Simulation summary

Q: What does r2SCAN give for NiCu2AsS4 [I-42m, No. 121]?
A: The relative change in magnetic moment per unit volumetric strain, (dM/M)/(dV/V) is 1.81 and the bulk modulus −V(∂P/∂V) is 77.9 GPa.